Calculated properties

beta-SiC, H at an interstitial site complexed with B at the C position, 3C polytype, charge 0, C2v symmetry, local vibrational mode: the highest of 3, mainly a stretch of B-H; r2SCAN; 1D anharmonic fundamental frequency along this mode: 2483 cm^-1; anharmonic wavenumber of the first overtone: 4868 cm^-1; anharmonic fundamental frequency with H replaced by D: 1848 cm^-1; anharmonic isotopic frequency ratio ν_H/νD: 1.343; relative anharmonic shift from the harmonic wavenumber: -3.9 %